| Crystal | Case | Functional | Remark | Result |
|---|---|---|---|---|
| polar orthorhombic (Pca21) Hf0.5Zr0.5O2 with Nb on 6.25% of the cation sites and N on 3.12% of the anion sites | stress-free, one quasi-random Hf15Zr15Nb2O62N2 cell | HSE06 on r2SCAN+rVV10 geometries | not checked against measurements | theoretical band-gap energy (counting any defect levels) 4.5 eV |
| wurtzite-structure GaN with 25% of its cation sites occupied by Yb | stress-free, one quasi-random Ga36Yb12N48 cell, uniform polarization reversal through the layered hexagonal structure | HSE06 on r2SCAN+rVV10 geometries | 4f levels left out | theoretical band-gap energy (at the transition state) 2.3 eV |
| an antiparallel bilayer of HfSe2 in AbC AcB stacking | under a vertical pressure of 1 GPa, sites lettered from the bottom, anions in capitals | HSE06 on r2SCAN+rVV10 geometries | not checked against measurements | theoretical band-gap energy 1.2 eV |
| Ba-doped tetragonal (P42/nmc) HfO2 with Ba on 3.12% of cation sites and compensating vacancies on 1.56% of O sites | clamped to the polar phase's (111) plane at -2% biaxial strain, in its own lowest orientation, one quasi-random Hf31BaO63 cell | HSE06 on r2SCAN+rVV10 geometries | not checked against measurements; the tetragonal cell is distorted, and is tetragonal only on average | theoretical band-gap energy (counting any defect levels) 5.8 eV |
| polar o-HfO2 co-doped on the cation sublattice with La (12.5%) and Nb (12.5%) | stress-free, one quasi-random Hf24La4Nb4O64 cell, uniform polarization reversal with oxygen crossing the cation planes, through Pbcm | HSE06 on r2SCAN+rVV10 geometries | - | theoretical band-gap energy (at the transition state) 4.4 eV |
| rutile TiO2 | (001) film strained 50% of the way to the lattice of SnO2, space group I-4 | HSE06 on r2SCAN+rVV10 geometries | not checked against measurements; its symmetry isn't settled | theoretical band-gap energy 3.5 eV |
| Pbcn-phase HfO2 | clamped to the polar phase's (001) plane at -3% biaxial strain, in its own lowest orientation | HSE06 on r2SCAN+rVV10 geometries | not checked against measurements | theoretical band-gap energy 6.6 eV |
| Mg-doped polar orthorhombic ZrO2 (Pca2₁) with Mg on 3.12% of cation sites and charge-compensating vacancies on 1.56% of O sites | clamped to the polar phase's (001) plane at 0% biaxial strain, in its own lowest orientation, one quasi-random Zr31MgO63 cell | r2SCAN+rVV10 | not checked against measurements | theoretical band-gap energy (counting any defect levels) 4.0 eV |